Calculated properties

MgHfO3 (space group P4mm) was studied in GW (G₀W₀@PBE), where its computed min. direct gap equals 3.788 eV.

Within DFT (PBE), CoAuCu2Sn4 (space group P3m1) (at a pressure of 3 GPa) is found to have a relative volume change of -3.128 %.

Ta4CN3 (space group Pm-3m) was studied in SCAN, where its density of states within about 0.2 eV of the Fermi energy equals 0.405 states/eV per atom.

ordered ZnSe0.5Te0.5 (space group P3m1) ((11-20) biaxial strain, ε = +0.75%) was studied in Stillinger-Weber (force field), where its energy relative to the unstrained structure equals 1.113 meV per atom and its average in-plane normal stress (+ tensile, − compressive) equals 0.930 GPa.

tetragonal PbTiO3 (space group P4mm) (-0.8% uniaxial strain along [110]) was studied in DFT (PBEsol) (remark: doubtful), where its average electron effective mass equals 0.84 m_e.

RbAu3S2 (space group C2/m) was studied in DFT (PBE), where its mean atomic volume equals 29.8 Å3/atom.

Within PW91, LuCdGe (space group P63mc) is found to have a mean atomic volume of 21.6 Å3/atom.

Within MACE-MPA-0 (machine-learned potential), GaPbO2 (space group P63/mmc) is found to have a lowest ω_opt(Γ) (< 0 if imaginary) of -102.4 1/cm.

Within DFT-LDA, ordered MoS0.25Se1.75 (space group P3m1) ((0001) biaxial strain, ε = +0.5%) is found to have a computed min. direct gap of 1.041 eV.

CSiO4 (space group Imm2) (at a pressure of 7.5 GPa) was studied in mBJ, where its average electron effective mass equals 0.98 m_e.

Ni3Cu (space group I4/mmm) was studied in DFT (PBEsol), where its crystallographic density D_x equals 9.396 g/cc, its average distance from each atom to its closest neighbor equals 2.463 Å, its lattice parameter a equals 3.489 Å, its c-axis lattice parameter equals 6.957 Å and its mean distance between the copper site and the 12 closest atoms equals 2.465 Å.

Within SevenNet-l3i5 (machine-learned potential), NaKNb2O6 (space group R3) is found to have a mean atomic volume of 13.4 Å3/atom.

Within HSE06@PBE, ordered Ga0.5Al0.5Sb (space group R3m) is found to have a computed min. direct gap of 0.621 eV.

Within r2SCAN meta-GGA, HfSi4CGe4 (space group R3m) is found to have a density of states within about 0.2 eV of the Fermi energy of 0.433 states/eV per atom.

LaYO3 (space group Cm) (+2% biaxial strain in (001), no Poisson relaxation) was studied in PET-OMat-S (machine-learned potential), where its energy relative to the unstrained structure equals 10.86 meV per atom and its average in-plane normal stress (+ tensile, − compressive) equals 5.364 GPa.

Within DFT-LDA, W2VSi6 (space group C2/m) is found to have a density of states within about 0.2 eV of the Fermi energy of 0.318 states/eV per atom.

Within PBE+U, Gd3CoPd2Ga3 (space group P-6) is found to have a maximum atom-resolved spin moment of 6.960 Bohr magnetons.

SnHfSiO6 (space group P2) (constrained to the SnGeSiO6 lattice) was studied in DFT-LDA, where its average electron effective mass equals 0.65 m_e.

InTiO3 (space group Pm-3m) was studied in MACE-MPA-0 (machine-learned potential), where its enthalpy of formation equals -2.20 eV/atom.

Within PBE+U, Na4TlVO4 (space group Pmmn) is found to have a magnetic moment per atom of 0.20 μ_B/atom.

Within vdW-DF, MnTe (space group P63/mmc) is found to have a mean carrier speed at the Fermi energy of 2.900 10⁵ m/s and a maximum atom-resolved spin moment of 4.036 Bohr magnetons. When it is measured, the ordered moment is 5 μB (NiAs type, for Mn).

Mn2PdCdSb2 (space group R3m) was studied in DFT (PBEsol) (remark: not the ground state), where its crystallographic density D_x equals 7.399 g/cc, its average distance from each atom to its closest neighbor equals 2.667 Å, its lattice parameter a equals 4.456 Å, its c-axis lattice parameter equals 22.40 Å and its mean distance between the palladium site and the 8 closest atoms equals 2.677 Å.

Within rev-vdW-DF2, ordered W0.5Mo0.5Te2 (space group P-6m2) (+1.5% biaxial strain in (0001), no Poisson relaxation) (remark: without LO-TO splitting) is found to have an ω_max(Γ) of 279 1/cm.

AlCl3 (space group C2/m) ((001) biaxial strain, ε = +1%) was studied in PBE+D3(BJ), where its computed min. direct gap equals 5.205 eV.